Computed values

r²SCAN predicts that RhCu4Zn5 [P4/mmm, #123] has a ρλ product along the least favorable axis of 15.7 ×10⁻¹⁶ Ω m².
r²SCAN gives Cu2Cr3TiS8 [R-3m] a ρλ product along the least favorable axis of 52.1 ×10⁻¹⁶ Ω m² and a transport spin polarization of 50 %.
r²SCAN gives La5Si3O [P63/mcm, #193] a ρλ product along the least favorable axis of 47.7 ×10⁻¹⁶ Ω m².
r²SCAN gives Ag2GaAl6 [Immm, #71] a ρλ product along the least favorable axis of 9.35 ×10⁻¹⁶ Ω m².
r²SCAN gives Y2Mg3Cu [P63/mmc, #194] a ρλ product along the least favorable axis of 20.9 ×10⁻¹⁶ Ω m².
r²SCAN gives Ta2NbWB4 [Amm2, #38] a ρλ product along the least favorable axis of 15.0 ×10⁻¹⁶ Ω m².
r²SCAN predicts that Ru2Rh [Cmcm, #63] has a ρλ product along the least favorable axis of 13.1 ×10⁻¹⁶ Ω m².
r²SCAN predicts that Ag9Au4Zn11 [Cmmm] has a ρλ product along the least favorable axis of 16.8 ×10⁻¹⁶ Ω m².